First-principles data

| Formula | Space group | System | Theory | Remark | Work function Φ [eV] | experiment |
|---|---|---|---|---|---|---|
| (10-10) trigonal CdMn3Te4 surface | P-3m1, trigonal | 3.7 Å film | r²SCAN | not the ground state | 4.68 | - |
| TaSn2S3Se3 | - | tellurium on the sulfur site (TeS) (site 1 of 3) in a sheet, 1 in 9 | r²SCAN | doubtful | 5.42 | - |
| SnSb2Te4 | - | Tl substituting for Sn in a sheet, under +1% of biaxial strain in its plane, 1 in 4 | PBEsol | - | 5.05 | - |
| MnP-type NiSi | Pnma | (100) surface, 7.7 Å film | PBE | - | 4.76 | NiSi (Pnma): work function 4.84 eV |